Calculated properties

Within DD-PBE0 on HSE06 geometries, Ca on Hf's site next to Nb on Hf's site in monoclinic HfO2 [P21/c] (charge 0, spin 1/2, about C1 symmetry, nucleus: O with 3 Hf at 2.04 to 2.19 Å, 2.79 Å from the atom with the most spin) (remark: this charge is never the stable one) is found to have a ¹⁷O A_iso of -7.53 MHz, an anisotropic part b of the ¹⁷O hyperfine interaction (A∥ = a_iso + 2b) of -7.21 MHz and a spin-up minus spin-down electron count in the atom's Voronoi cell of 0.040 electrons.